DFT results

Calculations on the band of the symmetric C-H stretch of CH2 bonded to two C (mixed with the C-H stretch of CH2 bonded to two C; one mode per cell) at the reacting site after the step O-H* + Ir(MeCp)(chd) → O-Ir(chd)* + MeCpH (chd = 1,3-cyclohexadiene) on OH-terminated α-cristobalite SiO₂(101) with 4.9 single Si-OH groups per nm² (cell area 1.6 nm²) with rev-vdW-DF2 (remark: such values missed their lab check in r2SCAN+rVV10; the product may have lower forms) yield a harmonic wavenumber of 2914 cm-1.